Computed values

r2SCAN meta-GGA run on BeTe in #216, fully relaxed (111)[112̄] shear deformation (remark: on a k-mesh that may miss the band edges) finished: theoretical band gap (at 38.5% shear strain) = 0.18 eV, theoretical band gap (at 42% shear strain) = 0.04 eV, theoretical band gap (at 45.5% shear strain) = 0.00 eV